Simulation summary

Task: estimate the hybrid DFT (HSE06) result for Na on Al's site in wurtzite AlN (space group P63mc) (charge +2, spin 1, about C3v symmetry, nucleus: N with 3 Al at 1.89 to 1.92 Å and 1 Na at 2.21 Å, with the most spin, mean of 3 alike) (remark: the ground state is unsure; may be spin-contaminated).
Answer: principal component of A(¹⁴N) with the smallest absolute value -8.22 MHz, ¹⁴N HFC principal value Aii (second largest in magnitude) -8.42 MHz, A(¹⁴N) principal value (largest in magnitude) 46.0 MHz and core-polarization correction to the ¹⁴N Fermi-contact hyperfine coupling -17.9 MHz